First-principles data

r²SCAN ΔSCF predicts that Cu on Ga's site next to Se on As's site in zinc-blende GaAs in F-43m (charge -1, atom: Cu with 3 As at 2.35 Å and 1 Se at 2.46 Å, part of the defect) (remark: such values missed their lab check, which had only other elements; one k-point can split like atoms by about 0.3 eV) has a Cu 2p XPS chemical shift vs. Cu on the Ga site (q = -2) of 0.27 eV, an initial-state contribution to the Cu 2p core-level shift relative to substitutional Cu on the Ga site in charge state -2 of 0.12 eV and a final-state contribution to the Cu 2p core-level shift relative to Cu on the Ga site in charge state -2 of 0.15 eV.